1. Mg6NbO8 (space group Cmmm): G0W0 from r2SCAN one-shot GW gap E<sub>g</sub> to which the spectrum is adjusted 2.07 eV, calculated E<sub>g</sub>^QP (G₀W₀) 2.07 eV